First-principles data

Calculations on P42/nmc tetragonal HfO<sub>2</sub>:N (3.12% of anion sites) with charge-compensating V_O (1.56% of O sites) (Hf<sub>32</sub>O<sub>61</sub>N<sub>2</sub> supercell in its lowest-energy orientation, clamped to the -2% biaxially strained (001) plane of the polar phase) with r²SCAN+rVV10 (remark: the tetragonal cell is distorted, and is tetragonal only on average) yield an average QTAIM atomic charge of Hf of 2.72 e, an average QTAIM atomic charge of O of -1.37 e and an average QTAIM atomic charge of N of -1.80 e.